Calculated properties

Calculations on SrNi$_7$ (P$\bar{3}$) (element: Sr) with a learned potential, harmonic, on a structure that the potential relaxed and DFT didn't yield a lowest optical phonon at Γ (negative if imaginary) by a learned potential of 19 cm⁻¹, a highest phonon at Γ without the LO shift by a learned potential of 301 cm⁻¹, a lowest phonon among the waves that double the cell (negative if imaginary) by a learned potential of 5 cm⁻¹, a most imaginary phonon (negative, or 0 if there is none) by a learned potential of 0 cm⁻¹, a top of the phonon spectrum by a learned potential of 310 cm⁻¹ and a mean phonon frequency by a learned potential of 187 cm⁻¹. With r2SCAN+U+rVV10, we obtain for Ni$_2$SiO$_4$ spinel a density of 5.36 g/cm³ and an energy above competing phases of -17 meV/atom. When it is measured, the density is 5.35 g/cm³ (spinel, 298 K, X-ray). Calculations on Sn$_3$Ge$_4$Si (I$\bar{4}$2m) with r2SCAN+rVV10 yield a density of 5.32 g/cm³, an energy above competing phases of 41 meV/atom and a cohesive energy of 3.89 eV/atom. With r2SCAN, we obtain for Y$_6$SbS$_6$ (R$\bar{3}$) a shear modulus of 47 GPa and a Young's modulus of 116 GPa. Calculations on TlCu2TaTe4 (C2) with r2SCAN+rVV10 yield a Young's modulus of 29 GPa. With Boltzmann equation in r2SCAN, we obtain for C40 CrSi2 (P6222) a share of the lattice thermal conductivity that is tunnelling between modes at 300 K by the Boltzmann equation in r2SCAN of 0.97 %, a ratio of the best direction's lattice thermal conductivity to the worst's at 300 K by the Boltzmann equation in r2SCAN of 1.36, a lattice thermal conductivity in its worst direction at 300 K by the Boltzmann equation in r2SCAN of 25.29 W/(m K), a mean width of the phonons, as a share of their frequency, at 300 K by the Boltzmann equation in r2SCAN of 0.33 % and a mean lattice thermal conductivity in r2SCAN at 300 K of 28.3 W/(m K). In the lab, it shows a thermal conductivity of 10.2 W/(m K) (300 K, bulk sample). With r2SCAN, we obtain for the (114) face of Fe$_5$CoB$_2$ (I$\bar{4}$m2) a surface energy of 2.63 J/m². With Boltzmann equation in r2SCAN+rVV10, we obtain for CdZnSn$_2$Sb$_4$ (I$\bar{4}$) a share of the lattice thermal conductivity that is tunnelling between modes at 300 K by the Boltzmann equation in r2SCAN of 1.13 % and a mean width of the phonons, as a share of their frequency, at 300 K by the Boltzmann equation in r2SCAN of 1.18 %.